Simulation summary

At the PET-OMat-S+D3(BJ) (machine-learned potential) level, AsBaRb in P4/nmm shows a B0 of 18 GPa.
According to PET-OMAD-S (machine-learned potential), AlAs4Ga6P3 in R3m has a B0 of 70 GPa.
According to PBEsol, BeMg6Se3Te4 in R3m has a B0 of 42 GPa.
According to PET-OMat-S (machine-learned potential), AuNSr2 in R-3m has a B0 of 41 GPa.
According to PBEsol, Ag5Fe4 in I4/mmm has a B0 of 131 GPa.
At the SevenNet-0 (machine-learned potential) level, Ba6Bi2Br3Sb in C2/m shows a B0 of 39 GPa.
At the LDA level, AsBrTe in P6_3mc shows a B0 of 33 GPa.
According to PET-OMAD-S (machine-learned potential), Os3Ti2Zr in P-3m1 has a B0 of 223 GPa.
At the PBEsol level, CGe3Si2 in P3m1 shows a B0 of 92 GPa.
According to PBEsol, B2CTe in I-42d has a B0 of 174 GPa.
At the PBEsol level, In4PSb3 in P-43m shows a B0 of 47 GPa.
At the rev-vdW-DF2 level, AsBrSe in P3m1 shows a B0 of 29 GPa.
At the PBEsol level, Cd3In2O6 in R3m shows a B0 of 126 GPa.
At the PBE0 level, MgBeZn2O4 in I-42m shows a B0 of 157 GPa.
According to PET-MAD-S 1.6+D3(BJ) (machine-learned potential), AgAlS4Zn2 in I-42m has a B0 of 73 GPa.
According to r²SCAN, H6RhY in R-3m has a B0 of 82 GPa.